According to HISS, the N-for-O substitution in amorphous Ga-Zn oxide with 1 Ga to every 1 Zn (at an O site originally bonded to Ga at 1.83 Å, Ga at 1.84 Å, Zn at 1.98 Å, Fermi level at the conduction band minimum, against ½N2 and ½O2) (remark: a learned potential made the glass; not checked against measurements, and a related check on crystals missed; one site in one model) has a formation energy (charge +1) of 7.96 eV and a formation energy (charge -1) of 2.94 eV.
According to B2GP-PLYP-D3(BJ)//ωB97X-D3(BJ), the gas-phase dissociative electron attachment e⁻ + AlEtCl2 → AlCl2⁻ + C2H5 (remark: not checked against measurements) has a thermochemical threshold energy at 0 K of 1.03 eV.
According to rev-vdW-DF2, atomic O adsorbed on Mo(110) precovered with 10.7 CO per nm² (1.12 nm² cell) has a net Bader charge on the adsorbate of -1.02 e, a work function change on adsorption of -0.01 eV and a highest harmonic wavenumber of the adsorbate of 505 cm-1.
According to r2SCAN+rVV10, the etch step (*Si)3SiBr + Br(g) → (*Si)2SiBr2 + *Si• (Br• breaking the Si-Si back bond) on Si(111):Br with one Br per top Si (1.15 nm² cell) (remark: a ligand bridges two atoms, which the equation doesn't show; its electronic state is in doubt; other bonds change too; the product isn't quite the equation's; without the halogen atom's spin-orbit coupling) has a zero-point correction to the reaction energy (from the separated reactants to the product) of -0.03 eV.
At the r2SCAN ΔSCF on r2SCAN+rVV10 geometries level, a surface Hf atom (bonded to 6 O, and to Cl of the adsorbate; 1.7 Å below the adsorbate-free surface's top heavy atom; one of 2 alike) beside the adsorbed product of the step O-H* + HfCl4 → O-HfCl3* + HCl on hydroxyl-covered monoclinic HfO2(-111) with OH densities of 2.3 nm⁻² (terminal) and 2.3 nm⁻² (bridging) (coverage 0.76 per nm²) (remark: its lab check passed, but had no case like this; its calibration, in a metal, may not carry over; the product may have lower forms; less sure for a transition metal in a compound) shows a core-level Hf 4f7/2 binding energy (from the vacuum level of the adsorbate-free surface, calibrated to one measured line) of 21.47 eV.
According to HSE06, the point defect Be_Si in 4H-SiC (in its lowest form at each charge) (remark: not checked against measurements) has a lowest principal value of the elastic dipole (positive if it expands the crystal) (charge -2, Fermi level at the valence band top) of -3.4 eV, a middle principal value of the elastic dipole (positive if it expands the crystal) (charge -2, Fermi level at the valence band top) of -3.4 eV and a highest principal value of the elastic dipole (positive if it expands the crystal) (charge -2, Fermi level at the valence band top) of 4.6 eV.
At the scalar-relativistic LDA level, an isolated neutral F–Lu atom pair (lowest electronic state found, relative to the separate atoms) (remark: not checked against measurements) shows an interaction energy (0.5 Å apart) of 922.5 eV, an interaction energy (0.6 Å apart) of 499.3 eV, an interaction energy (0.7 Å apart) of 274.7 eV, an interaction energy (0.8 Å apart) of 154.5 eV, an interaction energy (0.9 Å apart) of 88.77 eV and an interaction energy (1 Å apart) of 51.28 eV.
At the r2SCAN+rVV10 level, Ta(NtBu)(NEt2)3 adsorbed on β-Si3N4(0001) with 6.0 OH and 6.0 NH per nm² (coverage 0.67 per nm², intact) (remark: the surface is metastable, as it has a lower form; at best metastable, as a reacted form is lower in r2SCAN+rVV10) shows a shortest hydrogen bond (O-H···N, from the surface's H to the acceptor) of 1.56 Å, a largest change in Ta-N bond length on adsorption of 0.088 Å and a largest change in C-N bond length on adsorption of 0.020 Å.
At the r2SCAN+rVV10//rev-vdW-DF2 level, the reaction CCHCC* → CHC* + C2* on W(110) (remark: not checked against measurements) shows a reaction energy (each species adsorbed separately) of -1.62 eV.
At the HSE06 + a hydrogenic model with r2SCAN's band mass level, interstitial Na in 2H-WS2 in P63/mmc (remark: a lower state may be missing; this method missed its lab check) shows a transition level above valence band (+1/0) of 1.51 eV and a transition level below conduction band (+1/0) of 0.08 eV.
At the optB88-vdW//rev-vdW-DF2 level, the reaction Ti(N(CH3)2)Cl* → TiCl* + N(CH3)2* on Al-terminated Al3Ti(110) (remark: the same calculation in rev-vdW-DF2 missed its lab check; the program warned about an electronic state) shows an activation barrier from the adsorbed reactant of 0.96 eV.
According to r²SCAN, an O vacancy near the interface of amorphous Al2O3 on amorphous In3GaZn2O8 (2.4 Å into the amorphous In3GaZn2O8 from interface 2, total charge +1, reaction: H in the O vacancy → the vacancy + H on a nearby anion) (remark: one path at one site in one model; may include a change elsewhere in the stack; an end point may not be fully relaxed; not checked against measurements) has a forward barrier of 0.91 eV, a reverse barrier of 1.05 eV and a reaction energy (final less initial state) of -0.15 eV.
At the r²SCAN level, InGaZnO4 (space group R3m) doped with 1.4×10²¹ cm⁻³ Be on 11.1% of the Zn sites (crystal with Ga and Zn in separate layers, periodic array of neutral dopants, at the undoped r2SCAN lattice) (remark: not checked against measurements) shows a mean linear lattice strain if the cell were freed of -0.466 %, a lattice strain along c if the cell were freed of -0.841 %, a lattice strain perpendicular to c if the cell were freed of -0.279 %, a linear lattice strain per dopant density of -3.42 Å³ and a calculated change in the band gap from the dopants' lattice strain alone of 0.063 eV.
At the CCSD(T)//ωB97X-D3(BJ) level, the gas-phase dissociative ionization e⁻ + nPrOH → CH3CH2CH2O⁺ (rearranged) + H + 2 e⁻ (parent molecule: 1-propanol) shows a thermochemical threshold energy at 0 K of 10.57 eV.
At the rev-vdW-DF2 level, the reaction cyclo[C(CH2CH3)(Si)CHCHCHCH]* → (EtCp)* + Si* on Ni/Si-terminated NiSi(111) (remark: this method missed its lab check) shows an activation barrier from the adsorbed reactant of 0.33 eV.
According to r2SCAN-D4//PBE0-D3(BJ), the gas-phase reaction SiMe3(OMe) → SiMe2(OMe) + Me has a bond dissociation enthalpy at 298 K of 359.8 kJ/mol.
According to RPBE ΔSCF on r2SCAN+rVV10 geometries, an I atom (bonded to Si, and to Ti of the surface; one of 2 alike) of intact adsorbed SiH2I2 on bare C54-phase TiSi2(001) (coverage 0.64 per nm²) (remark: not checked against measurements; the thin slab distorts; the surface is metastable, as it has a lower form; at best metastable, as a reacted form is lower) has a core-level I 3d5/2 binding-energy shift (relative to I bonded to Si in gaseous SiH2I2, after adding the adsorbate-free surface's work function) of -2.15 eV.
According to rev-vdW-DF2, an ordered monolayer of the amine C4H11N (R-NH2 → RNH2*, R = butyl) on pristine (0001) facet of Co (4.76 molecules per nm², 1 per cell) (remark: this kind of calculation missed its lab check; such tilts were far too large) has a tilt of the tails from the surface normal of 18 degrees.
At the LAK on r2SCAN geometries level, an O atom (neighbours Zn at 1.93 Å (which has 4 O), Zn at 1.99 Å (4 O), Zn at 2.00 Å (4 O), In at 2.14 Å (5 O); 2.71 Å from the defect) at interstitial H (charge -1; as H on metal; nearest metals Zn at 1.8 Å, In at 1.9 Å, Zn at 3.0 Å, Zn at 3.1 Å and In at 3.2 Å) in amorphous oxide with a metal composition of In:Ga:Zn = 4:2:3 (remark: such values missed their lab check; a learned potential made the glass; usually not the lowest form at this charge) shows a quadrupole coupling C_Q of ¹⁷O of 1.73 MHz and a field-gradient asymmetry η of 0.47.
At the r²SCAN level, an O atom (bonded to 1 Ga and 2 Zn; 3.77 Å from the defect) at an O vacancy holding one H (charge +1; as H on metal; the missing O was bonded to 2 In and 1 Zn; nearest metals In at 2.1 Å, In at 2.1 Å, Zn at 2.7 Å, Zn at 3.6 Å and Zn at 3.6 Å) in a-InGaZnO4 at a low density of 5.53 g/cm³ (remark: such values missed their lab check; a learned potential made the glass) shows a quadrupole coupling C_Q of ¹⁷O of 5.17 MHz and a field-gradient asymmetry η of 0.42.
According to B3LYP-D4/C-PCM with no outer waters, aqueous [SnCl5(H2O)]⁻ (octahedral, singlet) has a shortest bond length from Sn to Cl of 2.434 Å, a longest bond length from Sn to Cl of 2.457 Å and a bond length from Sn to water of 2.328 Å.
At the optB88-vdW//rev-vdW-DF2 level, CH3CHC adsorbed on Si-terminated TiSi(210) (axes b < c < a) (remark: the same calculation in rev-vdW-DF2 missed its lab check) shows a formation energy (against CH4(g) and H2(g)) of 2.64 eV.
According to rev-vdW-DF2, solid Ga(C12H22N3)(Me)2 (C12H22N3 has SMILES CN(C)Cc1ccc(CNC(C)(C)C)[n-]1) (molecular crystal, space group P21/c, 4 formula units per primitive cell, hypothetical packing copied from the Al analogue) has a density of 1.288 g/cm³ and a lattice constant along the unique axis of 11.182 Å.
According to r2SCAN with half a core hole, an O atom (of a hydroxyl; neighbours Ga at 1.85 Å (which has 4 O), In at 2.11 Å (6 O); H at 1.003 Å; 1.0 Å from the defect) at interstitial H (charge +1; as a hydroxyl; nearest metals Ga at 2.5 Å, Ga at 2.5 Å, In at 2.6 Å, Ga at 2.9 Å and Ga at 3.3 Å) in amorphous oxide with a metal composition of In:Ga:Zn = 1:2:1 (1 eV broadening, energy scale calibrated to ZnO's measured peak) (remark: not checked against measurements; a learned potential made the glass) has a peak cross-section of the O K-edge absorption (1st of 2 peaks) of 0.64 Mb and a peak cross-section of the O K-edge absorption (2nd of 2 peaks) of 1.73 Mb.
At the RPBE//rev-vdW-DF2 level, the decomposition of surface-bound CH3CH2CHCH2 to surface-bound CH3CHCHCH2 and hydrogen adatom on Ir(111) shows an activation barrier from the adsorbed reactant of 0.69 eV and an energy of the transition state relative to the gas-phase reactant of 0.34 eV.
At the r²SCAN level, an In atom (bonded to 5 O and 1 H; to 5 O without the defect; 2.30 Å from the defect) at interstitial H (charge -1; as H on metal; nearest metals Zn at 1.6 Å, In at 2.3 Å, In at 2.6 Å, Ga at 3.4 Å and In at 3.6 Å) in amorphous In-Ga-Zn oxide (In:Ga:Zn = 2:2:1) (remark: not checked against measurements; a learned potential made the glass; usually not the lowest form at this charge; without the cell's charged background, about 0.2 eV higher per unit of positive charge; with the core hole its sign may differ) shows an initial-state In 1s binding-energy shift (relative to its element's mean in the defect-free film) of 0.40 eV and an initial-state In 1s binding-energy shift (relative to the same atom without the defect) of -0.08 eV.
At the transition-state theory on r2SCAN+rVV10 level, the reaction C5H15N2OSi* + H* → C5H16N2OSi at a full inhibitor layer of tris(dimethylamino)(methyl)silane (bound by SiMe(NMe2)3 + H* → SiC5H15N2* + C2H7N; 1.8 per nm²) on a-Al2O3 with a surface OH coverage of 7.2 per nm² (1.11 nm² cell) (remark: this method missed its lab check on layers' densities and losses; one patch of a glass that a learned potential made; the slab has a lower form) shows a log10 of the rate constant of desorption of the gaseous product in s⁻¹ (250 °C) of 7.9.
At the PBE0-D3(BJ)//ωB97X-D3(BJ) level, the gas-phase ion-pair formation e⁻ + Ir(hfac)(CO) → Ir(hfac)⁻ + CO⁺ + e⁻ (hfac: hexafluoroacetylacetonato) (remark: not checked against measurements) shows a thermochemical threshold energy at 0 K of 15.32 eV.
According to r²SCAN, the 180° DW on (110) in tetragonal PbTiO3 (at -2% biaxial strain across the polar axis) (remark: the same calculation in r2SCAN+rVV10 missed its lab check) has a wall width 2ξ of a tanh profile of 2.4 Å.
According to r²SCAN, an O atom (bonded to 2 Ga and 1 Zn; 3.48 Å from the defect) at an O vacancy holding one H (charge +1; as H on metal; the missing O was bonded to 2 In and 2 Zn; nearest metals Zn at 1.8 Å, In at 2.2 Å, Zn at 2.6 Å, In at 3.1 Å and Ga at 3.1 Å) in amorphous oxide with a metal composition of In:Ga:Zn = 3:1:1 (remark: such values missed their lab check; a learned potential made the glass) has a quadrupole coupling C_Q of ¹⁷O of 4.95 MHz and a field-gradient asymmetry η of 0.23.
According to PBEsol, Zr-substituted wurtzite Al0.75Sc0.25N (cation-site fraction 6.25%) with compensating cation vacancies (cation-site fraction 2.08%) ((0001) film at -1% biaxial strain, one quasi-random Al32Sc12Zr3N48 cell) (remark: the same calculation in r2SCAN+rVV10 missed its lab check) has an optical permittivity perpendicular to c of 5.48 and an optical permittivity along c of 5.82.
According to r2SCAN-D4//ωB97X-D3(BJ), gaseous SnMe3(OH) (name: hydroxotrimethyltin) (remark: not checked against measurements; the ion is at best metastable) has an adiabatic electron affinity of -0.22 eV and an anion vertical detachment energy of 1.07 eV.